Formula & Space group & System & Theory & Remark & Formation energy [eV/atom] \\
\hline
In2Te5(II) & C2/c & sheet, 1 layer & PET-MAD-S 1.6+D3(BJ) (machine-learned potential) & - & -0.22 \\
orthorhombic Ta₂WVS₈ (tantalum tungsten vanadium sulfide) & Pmm2, No. 25 & - & SOGGA & doubtful: it includes the strain energy of another functional's geometry & -1.00 \\